r2SCAN+D3(BJ) gives C50H60N4S2 (space group P-1, No. 2) a lowest optical phonon at the zone centre (negative if imaginary) of 26.96 cm⁻¹. TASK predicts that wurtzite ZnTe (space group P63mc, No. 186) (ε_biax = +3% in the (11-20) plane, all other strains zero) has a hole mass (harmonic mean over directions) of 0.333 m_e. Measurements on unstrained ZnTe (F-43m) find a hole mass of 0.65 m_e (298 K). r²SCAN predicts that Y4Te3S4 (space group C2/m, No. 12) (remark: doubtful) has a hole mass (harmonic mean over directions) of 0.607 m_e. MS2 gives Y2Sc2Ge2N (space group I4/mmm, No. 139) a density of states within about 0.2 eV of the Fermi level of 0.763 states/eV per atom.